DFT results

We ran RPBE on Ru at the Σ5 (210)[001] symmetric tilt grain boundary in bcc Mo (1.13 solute atoms per nm²) (remark: the same calculation in r2SCAN missed its lab check) and found that its impurity segregation energy at its preferred segregation site, relative to its preferred site in bulk molybdenum (negative if bound) is -0.90 eV.